Simulation summary

crystal	space group	system	method	remark	result
Mo₂W₃	Fmmm	-2% biaxial strain parallel to (001)	DFT (PBEsol)	-	distance from molybdenum to the furthest atom in its first coordination sphere 2.736 Å; out-of-plane strain normal to (001) 1.762 %
MoO₆Zr	Pmm2	-	DFT (PBEsol)	-	distance from molybdenum to the furthest atom in its first coordination sphere 1.946 Å
Cl₂MoP₂Re	Cm	-1.5% biaxial strain parallel to (100)	PBE+D3(BJ)	-	distance from molybdenum to the furthest atom in its first coordination sphere 2.488 Å; out-of-plane strain normal to (100) 0.987 %
MoO₆W	Amm2	-	DFT (PBEsol)	-	distance from molybdenum to the furthest atom in its first coordination sphere 1.885 Å
W2MoSi6	Fmmm	-	DFT (PBEsol)	-	distance from molybdenum to the furthest atom in its first coordination sphere 2.618 Å
MoS₄Ta	Cm	+0.75% biaxial strain parallel to (100)	PBE+D3(BJ)	-	distance from molybdenum to the furthest atom in its first coordination sphere 2.424 Å; out-of-plane strain normal to (100) -0.254 %
Mo3WS8	Imm2	+1.5% biaxial strain in the (010) plane	PBE+D3(BJ)	-	distance from molybdenum to the furthest atom in its first coordination sphere 2.418 Å; out-of-plane strain normal to (010) -0.488 %
α-molybdenum trioxide	Pnma	-1% uniaxial strain parallel to [100]	rev-vdW-DF2	-	distance from molybdenum to the furthest atom in its first coordination sphere 1.948 Å; strain averaged over the two transverse directions 0.089 %
Mo₃Te₈Zr	Pm	-1.2% uniaxial strain parallel to [001]	rVV10	-	distance from molybdenum to the furthest atom in its first coordination sphere 3.106 Å; strain averaged over the two transverse directions 0.294 %
C₄HfMo₂Zr	C2/m	-1.6% biaxial strain parallel to (001)	DFT (PBEsol)	-	distance from molybdenum to the furthest atom in its first coordination sphere 2.274 Å; out-of-plane strain normal to (001) 1.259 %
Mo2CrN3	Cmc21	-	DFT (PBEsol)	-	distance from molybdenum to the furthest atom in its first coordination sphere 2.180 Å
Mo4Se3Te5	Pm	-2% biaxial strain in the (001) plane	rev-vdW-DF2	-	distance from molybdenum to the furthest atom in its first coordination sphere 2.720 Å; out-of-plane strain normal to (001) 1.064 %
MoS₂Se₆W₃	Pm	+1.5% uniaxial strain parallel to [010]	PBE+D3(BJ)	-	distance from molybdenum to the furthest atom in its first coordination sphere 2.534 Å; strain averaged over the two transverse directions -0.258 %
WMo3S4Te4	Pm	-1.5% biaxial strain in the (001) plane	rev-vdW-DF2	-	distance from molybdenum to the furthest atom in its first coordination sphere 2.730 Å; out-of-plane strain normal to (001) 0.724 %
Ge₇Mo₄Si	Pm	+4.5% biaxial strain parallel to (001)	DFT (r2SCAN)	-	distance from molybdenum to the furthest atom in its first coordination sphere 2.832 Å; out-of-plane strain normal to (001) -2.036 %
Mo₂Si₆W	C222	-3% uniaxial strain parallel to [010]	DFT (PBEsol)	-	distance from molybdenum to the furthest atom in its first coordination sphere 2.653 Å; strain averaged over the two transverse directions 0.573 %
W5Mo3	P2	at 8 GPa	DFT (r2SCAN)	-	distance from molybdenum to the furthest atom in its first coordination sphere 2.722 Å; relative volume change -2.479 %
Hf₂MoSi₄Ti	Pm	-2% biaxial strain parallel to (001)	DFT (r2SCAN)	-	distance from molybdenum to the furthest atom in its first coordination sphere 2.759 Å; out-of-plane strain normal to (001) 2.159 %
TaW2MoSe8	Pmm2	-1% biaxial strain in the (010) plane	PBE+D3(BJ)	-	distance from molybdenum to the furthest atom in its first coordination sphere 2.535 Å; out-of-plane strain normal to (010) 0.379 %
MoSi₆VZr	P2	-0.8% biaxial strain parallel to (001)	DFT (PBEsol)	-	distance from molybdenum to the furthest atom in its first coordination sphere 2.749 Å; out-of-plane strain normal to (001) 0.407 %
MoSe₄Te₄W₃	Cm	+1.6% biaxial strain parallel to (100)	PBE+D3(BJ)	-	distance from molybdenum to the furthest atom in its first coordination sphere 2.712 Å; out-of-plane strain normal to (100) -0.679 %
AgIrMoW	Pmm2	+1.6% uniaxial strain parallel to [100]	DFT (LDA)	-	distance from molybdenum to the furthest atom in its first coordination sphere 2.821 Å; strain averaged over the two transverse directions -0.411 %
MoTaW₂	P2/m	+0.75% biaxial strain parallel to (001)	DFT (PBEsol)	-	distance from molybdenum to the furthest atom in its first coordination sphere 2.777 Å; out-of-plane strain normal to (001) -0.640 %
MoTa	Cmmm	+1.5% biaxial strain parallel to (100)	DFT (PBE)	-	distance from molybdenum to the furthest atom in its first coordination sphere 2.855 Å; out-of-plane strain normal to (100) -1.260 %
MoS₆Te₂W₃	Pm	-0.75% biaxial strain parallel to (001)	r2SCAN+D3(BJ)	-	distance from molybdenum to the furthest atom in its first coordination sphere 2.697 Å; out-of-plane strain normal to (001) 0.358 %
MoN₂W	Cc	+1.5% biaxial strain parallel to (010)	DFT (r2SCAN)	-	distance from molybdenum to the furthest atom in its first coordination sphere 2.270 Å; out-of-plane strain normal to (010) -1.266 %
MoO₄Zr	P2₁	+1.5% uniaxial strain parallel to [001]	DFT (PBEsol)	-	distance from molybdenum to the furthest atom in its first coordination sphere 2.162 Å; strain averaged over the two transverse directions -0.499 %
C₆Mo₃Ta₂W	Cm	+3% uniaxial strain parallel to [001]	DFT (PBE)	doubtful	distance from molybdenum to the furthest atom in its first coordination sphere 2.439 Å
Mo₃W₂	C2/m	+1% uniaxial strain parallel to [001]	DFT (r2SCAN)	-	distance from molybdenum to the furthest atom in its first coordination sphere 2.769 Å; strain averaged over the two transverse directions -0.309 %
MoO₁₂W₃	Cm	+1.2% uniaxial strain parallel to [100]	DFT (r2SCAN)	-	distance from molybdenum to the furthest atom in its first coordination sphere 1.776 Å; strain averaged over the two transverse directions -0.429 %
GeMoSi₃Ta	Amm2	-	DFT (PBEsol)	-	distance from molybdenum to the furthest atom in its first coordination sphere 2.686 Å
HfMo₂Si₂Zr	Pmc2₁	-0.8% biaxial strain parallel to (001)	DFT (r2SCAN)	-	distance from molybdenum to the furthest atom in its first coordination sphere 2.730 Å; out-of-plane strain normal to (001) 0.660 %